crystal & case & functional & remark & shortest distance from the molecule's Mo to the surface's Ru [Å] & shortest distance from the molecule's C to the surface's Ru [Å] & elongation of the molecule's most stretched Mo-C bond on adsorption [%] & net Bader charge of the adsorbed molecule [e] \\
\hline
bare (0001) face of ruthenium & tricarbonyl(cycloheptatriene)molybdenum adsorbed, 1.01 nm² cell & r2SCAN+rVV10 & the adsorbed molecule has a nearly broken bond & 2.40 & 1.86 & 68 & -1.09 \\